Computed values

According to DFT (r2SCAN), ScInGa2O6 (space group R3) has a VRH shear modulus G of 81.66 GPa, a Hill Young's modulus E_H of 214.3 GPa, a max. Γ phonon freq. (computed cell) of 659.2 cm-1, a Poisson's ratio (Voigt–Reuss–Hill average) of 0.312, a longitudinal wave speed c_L in a polycrystal of 7.014 km s⁻¹ and a polycrystalline transverse sound velocity of 3.666 km s⁻¹. At the MACE-MPA-0 (machine-learned potential) level, Co9Cu (space group Amm2) shows a VRH shear modulus G of 84.87 GPa, a Hill Young's modulus E_H of 221.0 GPa, a Poisson's ratio (Voigt–Reuss–Hill average) of 0.302, a longitudinal wave speed c_L in a polycrystal of 5.769 km s⁻¹, a polycrystalline transverse sound velocity of 3.073 km s⁻¹ and a Debye temperature from elastic constants of 460.0 K. At the DFT (PBEsol) level, Mg3SeO6 (space group R-3) shows a VRH shear modulus G of 82.98 GPa, a Hill Young's modulus E_H of 208.1 GPa, an elastic tensor component C11 of 261.9 GPa, an elastic tensor component C12 of 82.44 GPa, an elastic tensor component C13 of 87.55 GPa and an elastic tensor component C33 of 231.8 GPa. At the CHGNet 0.3.0 (machine-learned potential) level, PtAu (space group P4/mmm) shows a VRH shear modulus G of 26.55 GPa, a Hill Young's modulus E_H of 76.39 GPa, a mixing energy relative to Pt and Au in the Fm-3m structure of 35.27 meV/atom, a Poisson's ratio (Voigt–Reuss–Hill average) of 0.439, a longitudinal wave speed c_L in a polycrystal of 3.550 km s⁻¹ and a polycrystalline transverse sound velocity of 1.175 km s⁻¹.